When SrGeO3 (triclinic, P-1) is measured, the density is 4.47 g/cm³ (direct density measurement). r2SCAN gives SrGeO3 (strontium germanate) (P-1) a ρ of 4.26 g/cc, an energy above the convex hull of competing phases of 26 meV atom⁻¹ and a cohesive energy of 5.34 eV/atom.